{"formula": "orthorhombic ScAlO3(001)/cubic CuI(110)", "xc": "r2SCAN+rVV10 with HSE06 band edges", "VBM of the film relative to the substrate [eV]": -2.37, "CBM of the film relative to the substrate [eV]": 1.61}
{"formula": "tetragonal AgInSe2(103)/chalcopyrite CuInTe2(103)", "xc": "r2SCAN+rVV10", "remark": "not checked against measurements", "VBM of the film relative to the substrate [eV]": -0.71, "CBM of the film relative to the substrate [eV]": -0.65}
{"formula": "tetragonal TeO2(110)/trigonal Ag2BaS2(0001)", "xc": "r2SCAN+rVV10 with HSE06 band edges", "VBM of the film relative to the substrate [eV]": -0.88, "CBM of the film relative to the substrate [eV]": 1.26}
{"formula": "orthorhombic K2PtS2(001)/cubic BaO(100)", "xc": "r2SCAN+rVV10 with HSE06 band edges", "VBM of the film relative to the substrate [eV]": 0.69, "CBM of the film relative to the substrate [eV]": -0.13}